{"compound": "ordered SnS1.5Se0.5", "space_group": "Cm, no. 8", "system": "Cm configuration, 33% heteroatomic pairs", "method": "r²SCAN+rVV10", "energy relative to the Cm ordering with 38% unlike pairs [meV per atom]": -0.846}